crystal & system & method & remark & activation barrier from the separately adsorbed reactants [eV] \\
\hline
NH$_{3}$* + O* → NH$_{2}$* + OH* step on the (10$\bar{1}$1) surface of Ru & - & r2SCAN+rVV10//rev-vdW-DF2 & the same calculation in rev-vdW-DF2 missed its lab check & 0.97 \\
the reaction MoOF4* + AlH3* → AlH3F* + MoOF3* on Mo(110) & - & r2SCAN+rVV10//rev-vdW-DF2 & the same calculation in rev-vdW-DF2 missed its lab check; a reactant or product has no intact minimum; further bonds break past the saddle & 0.38 \\
elementary step AlH$_{3}$I(ads) + Cu(ads) → AlH$_{2}$I(ads) + CuH(ads) on θ-CuAl$_{2}$(001) with Al termination & - & r2SCAN+rVV10//rev-vdW-DF2 & the same calculation in rev-vdW-DF2 missed its lab check; the surface itself rearranges & 0.47 \\
the reaction H2O* + Cl* → HCl* + OH* on Si-terminated Mo3Si(110) & - & RPBE//rev-vdW-DF2 & - & 0.61 \\
reaction Rh(MeCp)* + H* → Rh* + MeCpH* on Rh(111) & MeCpH: 1-methylcyclopentadiene & RPBE//rev-vdW-DF2 & the saddle is only one stage's, and another may be higher; DFT didn't follow the whole path & 1.94 \\
step Ru(CH$_{3}$)Cl(CO)$_{3}$* + H* → RuCl(CO)$_{3}$* + CH$_{4}$* on RuAl(100) with Al termination & - & RPBE//rev-vdW-DF2 & - & 1.17 \\
the reaction IrCl(CO)3* + O* → IrCl(CO)2* + CO2* on Ir(111) & - & RPBE//rev-vdW-DF2 & the saddle is only one stage's, and another may be higher; DFT didn't follow the whole path & 1.26 \\
reaction Mo((CH3)3CNH)((CH3)3CN)(NH)* + H* → Mo((CH3)3CN)(NH)* + (CH3)3CNH2* on Mo/N-terminated β-Mo2N(001) & - & rev-vdW-DF2 & this method missed its lab check & 1.80 \\